SnPd5Mg2 [Pbam], (0 0 1) facet by r²SCAN → γ_surf 1.44 J m-2
Y3C5 [P4/mmm], (1 0 1) facet by r²SCAN → γ_surf 1.35 J m-2
SrTb2O4 [Pnma], (100) surface by r²SCAN → γ_surf 1.15 J m-2
ZrPtSn [F-43m], (110) surface by r²SCAN → γ_surf 1.92 J m-2
HoCoGe3 [Cmmm], (131) surface, no spin by r²SCAN → γ_surf 1.20 J m-2
NaMnCl4 [C2/c], (10-1) surface by r2SCAN+rVV10 → γ_surf 0.10 J m-2
ZnHf2N [Cmcm], (0 2 1) facet by r2SCAN+rVV10 → γ_surf 2.42 J m-2
Al2Cu5Pd [Pbam], (2 0 1) facet by r²SCAN → γ_surf 1.47 J m-2
AuY3O [Cmcm], (0 0 1) facet by r2SCAN+rVV10 → γ_surf 1.30 J m-2
GaTe (gallium monotelluride) [R3m], (11-20) facet by r2SCAN+rVV10 → γ_surf 0.70 J m-2
MoRu8 [I4/mmm], (411) surface by r²SCAN → γ_surf 2.80 J m-2
In3AsS6 [P-1], (0 1 -1) facet by r2SCAN+rVV10 → γ_surf 0.43 J m-2
Ga2Ca [P63/mmc], (10-13) facet by r2SCAN+rVV10 → γ_surf 1.17 J m-2
Zn3PdSc4 [P4/mmm], (1 1 1) facet by r²SCAN → γ_surf 1.48 J m-2
In2Ca5Sb6 [Pbam], (1 1 0) facet, another cut by r2SCAN+rVV10 → γ_surf 0.73 J m-2
petedunnite (ZnCaSi2O6), (2 2 -1) facet by r²SCAN → γ_surf 1.13 J m-2
Ga4GeSb2Te [I-42m], (1 1 0) facet by r2SCAN+rVV10 → γ_surf 0.70 J m-2
In3SbSe2 [I4/mmm], (2 1 1) facet by r2SCAN+rVV10 → γ_surf 0.52 J m-2
antiperovskite TlEr3C [Pm-3m], (1 0 0) facet by r²SCAN → γ_surf 1.32 J m-2
ZnMg4Ca [Pmma], (1 0 1) facet by r²SCAN → γ_surf 0.79 J m-2
Y4As3 [R-3m], (0001) facet by r²SCAN → γ_surf 0.96 J m-2
Zr4HfN [C2/c], (1 1 0) facet by r²SCAN → γ_surf 1.91 J m-2
Sc2ZnN [Cmcm], (150) surface by r²SCAN → γ_surf 1.29 J m-2
WSrN3 [C2/m], (1 1 1) facet by r²SCAN → γ_surf 0.82 J m-2
HgY3S [Pnma], (1 0 2) facet by r²SCAN → γ_surf 1.10 J m-2
rock-salt ScSe [Fm-3m], (100) surface by r²SCAN → γ_surf 0.44 J m-2
normal spinel zinc iron oxide, (3 1 0) facet by r²SCAN → γ_surf 1.28 J m-2
CaRh2O4 [Pnma], (100) surface by r²SCAN → γ_surf 1.47 J m-2
Ga2AgSc3 [P-3m1], (11-21) facet by r²SCAN → γ_surf 1.40 J m-2
InNb5C2 [Immm], (0 1 0) facet by r²SCAN → γ_surf 2.13 J m-2
LiGe3SbTe5 [R3m], (0001) facet by r2SCAN+rVV10 (remark: may be polar) → γ_surf 0.52 J m-2
CdAg4Ge2S7 [Cc], (1 1 -1) facet by r2SCAN+rVV10 → γ_surf 0.43 J m-2